GdSc$_{22}$AlTe$_{12}$S$_{24}$ in Pm, (10$\bar{1}$) surface by r2SCAN+rVV10 -> surface energy 0.61 J/m²
PtGe2O6 in Pbcn, (130) surface by r2SCAN meta-GGA -> surface energy 1.40 J/m²
La$_{3}$Ir$_{3}$O$_{11}$ in Pn$\bar{3}$, (100) surface by r2SCAN meta-GGA -> surface energy 1.35 J/m²
RbY$_{3}$S$_{4}$ in R$\bar{3}$m, (0001) surface by r2SCAN+rVV10 -> surface energy 0.57 J/m²
La$_{2}$TiVO$_{6}$ in P2$_{1}$/c, (100) surface by r2SCAN meta-GGA -> surface energy 1.39 J/m²
La$_{3}$Mg$_{3}$Ni$_{2}$Al in P$\bar{6}$2m, (11$\bar{2}$0) surface, spin-restricted by GGA-PBEsol -> surface energy 0.99 J/m²
B4As3P in Pmn21, (210) surface by r2SCAN meta-GGA -> surface energy 1.32 J/m²
(XeF$_{2}$)(TeF$_{6}$) in R$\bar{3}$, (10$\bar{1}$4) surface by r2SCAN+rVV10 (remark: perhaps lowered by a distortion) -> surface energy 0.03 J/m²
BaCaGa4O8 in Imm2, (211) surface by r2SCAN meta-GGA -> surface energy 1.26 J/m²
Li$_{2}$Rh$_{3}$Sn in P$\bar{3}$m1, (10$\bar{1}$1) surface by r2SCAN+rVV10 -> surface energy 1.84 J/m²
CsSrCaLaMg$_{8}$Al$_{8}$N$_{16}$ in I$\bar{4}$, (310) surface by r2SCAN meta-GGA (remark: may be polar) -> surface energy 1.58 J/m²
Zr$_{8}$ZnAl$_{5}$ in Cmmm, (110) surface by r2SCAN meta-GGA -> surface energy 1.95 J/m²
FePd$_{3}$In in Cmmm, (010) surface by r2SCAN meta-GGA -> surface energy 1.00 J/m²
Cu$_{2}$HfI$_{6}$ in Pc, (120) surface by r2SCAN+rVV10 -> surface energy 0.24 J/m²
CsLa$_{2}$RuTe$_{2}$ in P$\bar{3}$m1, (11$\bar{2}$2) surface by r2SCAN meta-GGA (remark: perhaps lowered by a distortion) -> surface energy 0.09 J/m²
Ba$_{2}$PbGe$_{2}$O$_{7}$ in P$\bar{1}$, (10$\bar{1}$) surface by r2SCAN+rVV10 -> surface energy 0.56 J/m²
KTiO(OH)3 in R-3, (10-14) surface by r2SCAN meta-GGA (remark: perhaps lowered by a distortion) -> surface energy 0.28 J/m²
Gd$_{3}$InO$_{6}$ in R$\bar{3}$, (21$\bar{3}$4) surface by r2SCAN meta-GGA -> surface energy 1.24 J/m²
ZrTiO4 in I-4m2, (112) surface by r2SCAN+rVV10 -> surface energy 1.26 J/m²
AgSbO3 in Cmcm, (010) surface by r2SCAN meta-GGA -> surface energy 0.69 J/m²
Li3Rh3Pd2In2 in R-3m, (10-11) surface by r2SCAN meta-GGA -> surface energy 1.39 J/m²
Y$_{4}$InN$_{3}$ in P6$_{3}$/mmc, (21$\bar{3}$0) surface by r2SCAN meta-GGA -> surface energy 1.46 J/m²
4H-barium germanate, (10$\bar{1}$1) surface by r2SCAN meta-GGA -> surface energy 0.74 J/m²
titanium disilicide (TiSi$_{2}$) in I4/mmm, (213) surface by r2SCAN meta-GGA -> surface energy 1.17 J/m²